Calculated properties

Calculations on the etch step (*O)2SiF2 + H2O(g) → (*O)SiF2(OH) + *OH (H2O breaking the Si-O back bond) on a-SiO2 with 4.1 F atoms/nm² (fourfold-coordinated Si, initially 1.56/1.58 Å from its F neighbors and 1.60/1.61 Å from its O neighbors, 1.61 Å bond dissociates, 1.45 nm² simulation cell) with r²SCAN+rVV10 (remark: one edge is a state of the slab's back; one patch of a glass that a learned potential made; one site of one small amorphous model; the surface is metastable, as it has a lower form) yield a calculated pre-reaction bandgap of the thin slab with surface states of 6.49 eV, a calculated band gap of the thin slab at the transition state, including surface states of 6.47 eV and a calculated HOMO–LUMO gap of the thin slab with the reaction products adsorbed, including surface states of 6.45 eV. With HSE06-D3(BJ)//r²SCAN+rVV10, we obtain for the etch step (*Si)(*SiH)SiCl2 → the surface without it + SiCl2(g) (SiCl2 leaving; once the site has reacted with 1 HCl) on Si(110) with a monolayer of H (one on each outermost Si atom) (lateral cell size: 1.25 nm²) (remark: its k-points omit Γ, so the gap may be too wide) a calculated pre-reaction bandgap of the thin slab with surface states of 2.47 eV, an E_HOMO − E_vac of the slab before reaction of -5.81 eV, a LUMO level of the slab before the etch step (E_vac = 0) of -3.34 eV, a calculated band gap of the thin slab at the transition state, including surface states of 1.70 eV, a calculated electronic band gap of the thin slab model at the end of the step, including surface states, with any evolved gas removed of 2.29 eV and a highest occupied orbital energy ε_HOMO of the slab relative to E_vac (post-step, any volatile product removed) of -5.56 eV. Calculations on the etch step (*N)3SiF + H2O(g) → (*N)2SiF(OH) + *NH (H2O breaking the Si-N back bond) on amorphous Si3N4 with 4.3 NH2 and 4.3 NH per nm² (at the Si that starts bonded to F at 1.61, N at 1.74, N at 1.74 and N at 1.75 Å, whose 1.74 Å bond breaks, 1.16 nm² cell) with r²SCAN+rVV10 (remark: one patch of a glass that a learned potential made; one site of one small amorphous model; the surface is metastable, as it has a lower form) yield a calculated pre-reaction bandgap of the thin slab with surface states of 3.86 eV and a calculated band gap of the thin slab at the transition state, including surface states of 3.69 eV. With r²SCAN+rVV10, we obtain for the etch step (*Ge)2Si(OH)2 + H2O(g) + H2O(g) → (*Ge)Si(OH)3 + *GeH + H2O(g) (H2O breaking the Si-Ge back bond, with a second H2O as the proton's relay; once the site has reacted with 1 H2O) on Si0.5Ge0.5(100)-2×1 with one H saturating the dangling bond of each dimer atom (fourfold-coordinated Si, initially 1.64/1.65 Å from its O neighbors and 2.38/2.39 Å from its Ge neighbors, 2.38 Å bond dissociates, 1.22 nm² simulation cell) (remark: its k-points omit Γ, so the gap may be too wide; one random arrangement of the alloy) a calculated pre-reaction bandgap of the thin slab with surface states of 1.66 eV and a calculated electronic band gap of the thin slab model at the end of the step, including surface states, with any evolved gas removed of 1.75 eV.